DFT results

When cyclo[C(CH2CH3)(SiH3)CHCHCHCH] adsorbed on Co/Si-terminated CoSi2(110) is calculated with RPBE//rev-vdW-DF2 (remark: the same calculation in rev-vdW-DF2 missed its lab check), the E_ads (negative if bound) is -0.16 eV and the ΔE_form with CH₄, SiH₄ and H₂ gases as the energy reference is 8.16 eV.
When Cu(hfac)(cod) adsorbed on Al-terminated θ-CuAl2(001) (cod: 1,5-cyclooctadiene, hfac: hexafluoroacetylacetonate) is calculated with detailed balance with unit sticking on RPBE//rev-vdW-DF2 (remark: the same calculation in rev-vdW-DF2 missed its lab check on binding energies; a bond is so stretched that an adsorbate may be little more than its pieces; some starts fell apart, so it may be short-lived), the log10 k_des (s⁻¹) at 200 °C is 11.3, the log10 k_des (s⁻¹) at 300 °C is 12.7 and the log10 k_des (s⁻¹) at 400 °C is 13.6.